Simulation summary

zinc-blende GaAs (F-43m), As on Ga's site next to Ga on As's site, charge -1, spin 1/2, about C3v symmetry, nucleus: As with 3 Ga at 2.46 Å and 1 As at 2.52 Å, with the most spin, mean of 3 alike by HSE06 (remark: this charge is never the stable one; the isotropic part lacks core polarization; in a test radical the isotropic part was over 25% off the all-electron value) => principal HFCC A(⁷⁵As), smallest in magnitude 223 MHz, ⁷⁵As principal hyperfine coupling constant of intermediate magnitude 226 MHz, ⁷⁵As A-tensor principal value A$_3$ (ordered by increasing magnitude) 361 MHz